First-principles data

Formula  Symmetry  Method  Remark  Enthalpy of formation [eV/atom]
Nb5Ge  Cmmm, No. 65  PET-OMat-S (machine-learned potential)  -  -0.16
Pt6MoAl  P4/mmm, No. 123  HSE06  doubtful: it includes the strain energy of another functional's geometry  -0.53
GaZnAu2In  P3m1, No. 156  PBEsol  -  -0.16
InRbCsBr5  Pmmm, No. 47  optB88-vdW  -  -1.65
PtCaSi2  P63/mmc, No. 194  MACE-MPA-0 (machine-learned potential)  -  -0.70
In3AlSe8  Cm, No. 8  PBEsol+D3(BJ)  doubtful: it includes the strain energy of another functional's geometry  -0.42
Al3ZnZr2  P63/mmc, No. 194  r2SCAN+D3(BJ)-ATM+SOC  -  -0.58
HgAg2SiO4  Pmn21, No. 31  PBEsol  -  -1.09
CdFeBa2  R3m, No. 160  PBEsol  -  0.25
indium orthoniobate (InNbO4)  I41md, No. 109  PBEsol  -  -2.23
AlZn2Ca  R-3m, No. 166  WC  -  -0.17
Ga2In2NP2As  Pmm2, No. 25  rSCAN  doubtful: it includes the strain energy of another functional's geometry  -0.26
V2TiMo3C6  P3m1, No. 156  HSE06  -  -0.28
AuV2Ti2  I4/mmm, No. 139  PBEsol  -  -0.22
Cd4MgS3Te2  R3m, No. 160  MACE-MPA-0 (machine-learned potential)  -  -0.63
La6As2PSb3  C2/m, No. 12  GAM  -  -0.95
Sn4NiIr  P4/mmm, No. 123  HSE06  -  -0.29
stannite CZGeS  I-42m, No. 121  BEEF-vdW  -  -0.50
Hg6S3Se2Te  R3m, No. 160  PBEsol  -  -0.17
AgCuSe4O10  P-1, No. 2  rVV10  -  -0.73
B3N2P  P3m1, No. 156  MACE-MPA-0 (machine-learned potential)  -  -0.52
PbIrScMg  F-43m, No. 216  r²SCAN  -  -0.37
BiSn2SbSe5  Cm, No. 8  LDA  doubtful: it includes the strain energy of another functional's geometry  -0.30
Mg3ZnSe4  Amm2  r2SCAN+SOC  doubtful: it includes the strain energy of another functional's geometry  -1.30